FeCo3S8 (space group R-3), (0001) in-plane biaxial strain of +2%; DFT-PBE; lattice strain Δd/d_0 of the (0001) planes -1.321 %
TiMo3N4 (space group P-6m2), +0.75% biaxial strain in the (0001) plane; DFT-PBE; lattice strain Δd/d_0 of the (0001) planes -0.413 %
SmCo2Al3 (space group P6/mmm), (0001) in-plane biaxial strain of +1.5%; DFT-PBEsol; lattice strain Δd/d_0 of the (0001) planes -1.400 %
ScAlO3 (space group R3c), +1% biaxial strain in the (0001) plane; DFT-PBE; lattice strain Δd/d_0 of the (0001) planes -0.713 %
R8 Si (space group R-3), +2% biaxial strain in the (0001) plane; DFT-PBE; lattice strain Δd/d_0 of the (0001) planes -1.042 %
HfTiTaN3 (space group P-3m1), (0001) in-plane biaxial strain of +1.5%; DFT (LDA); lattice strain Δd/d_0 of the (0001) planes -1.454 %
ordered In0.5Al0.5N (space group P3m1), (0001) in-plane biaxial strain of +1.5%; DFT (LDA); lattice strain Δd/d_0 of the (0001) planes -0.906 %
InGa3O6 (space group R3), -1.6% biaxial strain in the (0001) plane; DFT-PBEsol; lattice strain Δd/d_0 of the (0001) planes 1.350 %
Bi6Te5Se (space group P3m1), (0001) in-plane biaxial strain of -2%; PBE+D3(BJ); lattice strain Δd/d_0 of the (0001) planes 2.315 %
CrTiCN (space group R3m), (0001) in-plane biaxial strain of -1%; DFT-PBEsol; lattice strain Δd/d_0 of the (0001) planes 0.601 %
HfZrNbS6 (space group P3m1), (0001) in-plane biaxial strain of +2.4%; PBE+D3(BJ); lattice strain Δd/d_0 of the (0001) planes -0.891 %
CrMoN2 (space group P-3m1), (0001) in-plane biaxial strain of +1.5%; DFT-PBE (remark: doubtful); lattice strain Δd/d_0 of the (0001) planes -0.800 %
Mo3ReS8 (space group P-6m2), +2.4% biaxial strain in the (0001) plane; PBE+D3(BJ); lattice strain Δd/d_0 of the (0001) planes -0.964 %
SnSi5C6 (space group P3m1), (0001) in-plane biaxial strain of -2.4%; DFT-PBE; lattice strain Δd/d_0 of the (0001) planes 0.568 %
ordered In1.5Al0.5O3 (space group R3), (0001) in-plane biaxial strain of +0.8%; DFT (LDA); lattice strain Δd/d_0 of the (0001) planes -0.762 %
LaNi3 (space group R-3m), (0001) in-plane biaxial strain of +0.5%; DFT-PBEsol; lattice strain Δd/d_0 of the (0001) planes -0.443 %